Simulation summary

HNiOCl(010) slab (space group R3m), slab thickness = 4.9 Å; PBEsol+SOC; surface energy per unit area 0.52 J/m²
CaV2Ga4 intermetallic (space group I4/mmm), (101)-oriented surface, slab thickness = 4.0 Å; PET-OMAD-S (machine-learned potential); surface energy per unit area 1.44 J/m²
LaRhAl2 (space group Cmcm), (001) surface, 10.9 Å film; r²SCAN; surface energy per unit area 1.41 J/m²
zirconium vanadium telluride Zr2VTe4 (space group C2/m), (001)-oriented surface, slab thickness = 12.1 Å; r²SCAN; surface energy per unit area 1.10 J/m²
MgZnIn intermetallic (space group P-6m2), (11-20)-oriented surface, slab thickness = 13.9 Å; rVV10 (remark: doubtful: it includes the strain energy of another functional's geometry); surface energy per unit area 0.51 J/m²
tin telluride SnTe3 (space group P4/nmm), (100)-oriented surface, slab thickness = 11.0 Å; rev-vdW-DF2 (remark: doubtful: it includes the strain energy of another functional's geometry); surface energy per unit area 0.42 J/m²
Au4InSi (space group P-1), (100) surface, 8.9 Å film; GGA-PBEsol (remark: doubtful: the cells may differ in a second way, such as a distortion that only some of them made, so their differences needn't come from the stated change); surface energy per unit area 0.79 J/m²
Ca2SiO4 (space group C2/c), (001) surface, 8.9 Å film; r²SCAN; surface energy per unit area 0.81 J/m²
bismuth aluminum telluride BiAlTe3 (space group P21/m), (010)-oriented surface, slab thickness = 16.6 Å; LDA (remark: doubtful: it includes the strain energy of another functional's geometry); surface energy per unit area 0.24 J/m²
ordered CdSn0.5Si0.5P2(100) slab (space group I-4), slab thickness = 11.5 Å; LDA (remark: doubtful: it includes the strain energy of another functional's geometry); surface energy per unit area 0.95 J/m²
In2NAs(110) slab (space group Pmc21), slab thickness = 16.9 Å; BEEF-vdW (remark: doubtful: it includes the strain energy of another functional's geometry); surface energy per unit area 0.47 J/m²
AlIn2NAs2(11-20) slab (space group P3m1), slab thickness = 3.9 Å; HSE (remark: doubtful: it includes the strain energy of another functional's geometry); surface energy per unit area 0.38 J/m²
MoMnAs (space group F-43m), (110) surface, 7.9 Å film; r²SCAN; surface energy per unit area 2.31 J/m²
Ta3Mo intermetallic (space group I4/mmm), (100)-oriented surface, slab thickness = 6.9 Å; r²SCAN; surface energy per unit area 2.73 J/m²
Ca3InGa intermetallic (space group Cmcm), (001)-oriented surface, slab thickness = 5.3 Å; HSEsol (remark: doubtful: it includes the strain energy of another functional's geometry); surface energy per unit area 0.66 J/m²
BaPtAl2 intermetallic (space group Cmcm), (001)-oriented surface, slab thickness = 7.3 Å; HSE12s (remark: doubtful: it includes the strain energy of another functional's geometry); surface energy per unit area 1.01 J/m²
potassium lithium fluoride KLi2F3 (space group I4/mmm), (100)-oriented surface, slab thickness = 5.6 Å; r2SCAN+D3(BJ); surface energy per unit area 0.65 J/m²
AlNb4SiC2(11-20) slab (space group P-6m2), slab thickness = 4.7 Å; HISS (remark: doubtful: it includes the strain energy of another functional's geometry); surface energy per unit area 2.70 J/m²
NaLiTa2S4 (space group P-3m1), (10-10) surface, 11.6 Å film; GGA-PBEsol; surface energy per unit area 1.50 J/m²
niobium nickel phosphide Nb4NiP (space group P4/mcc), (101)-oriented surface, slab thickness = 7.7 Å; SCAN+rVV10 (remark: doubtful: it includes the strain energy of another functional's geometry); surface energy per unit area 2.64 J/m²
AgAsO3(110) slab (space group C2/m), slab thickness = 4.1 Å; GGA-PBEsol; surface energy per unit area 0.33 J/m²
Cr4GeC2As (space group P-6m2), (11-20) surface, 4.4 Å film; r²SCAN (remark: doubtful: it includes the strain energy of another functional's geometry); surface energy per unit area 1.84 J/m²
GaAl4Sb5 (space group I-4m2), (100) surface, 6.5 Å film; r²SCAN; surface energy per unit area 0.67 J/m²
scandium titanium nitride ScTiN (space group Pnma), (100)-oriented surface, slab thickness = 8.0 Å; r2SCAN+D3(BJ) (remark: doubtful: the cells may differ in a second way, such as a distortion that only some of them made, so their differences needn't come from the stated change); surface energy per unit area 2.17 J/m²